Formula; Symmetry; Case; Method; Polycrystalline Poisson's ratio ν (Hill average); Polycrystalline longitudinal sound velocity [km/s]; Shear sound speed (polycrystalline) [km/s]; Debye temperature derived from elastic moduli [K]; experiment
HfZr3C; Pm-3m; -; r²SCAN; 0.301; 5.243; 2.800; 345.0; -
Cu2SbTe; Amm2, #38; -; GGA-PBEsol; 0.316; 3.519; 1.824; 222.9; -
CsK2Sb (potassium cesium antimonide); Fm-3m, #225; -; r²SCAN; 0.229; 2.840; 1.684; 161.8; -
SrBa2SeO6; Fm-3m, #225; -; r²SCAN; 0.282; 5.709; 3.144; 425.4; -
BiAuSr2; Fm-3m, #225; -; r²SCAN; 0.261; 2.988; 1.700; 177.8; -
Ba2ScAsO6; Fm-3m; -; GGA-PBEsol; 0.233; 6.852; 4.044; 570.3; -
RhMoV2; Fm-3m, #225; -; HSE; 0.312; 6.661; 3.482; 485.7; -
zinc-blende aluminium arsenide; -; pressurized to 6 GPa; GGA-PBEsol; 0.322; 6.130; 3.140; 377.6; "AlAs (F-43m) at ambient pressure: longitudinal speed of sound 5.7 km/s (approximate, derived from GaAs/AlAs superlattice line frequencies with elastic model, along growth axis, Raman folded acoustic phonons); AlAs (sphalerite, F-43m) at ambient pressure: Debye temperature 417 K; AlAs (zincblende, F-43m) at ambient pressure: Poisson's ratio 0.26"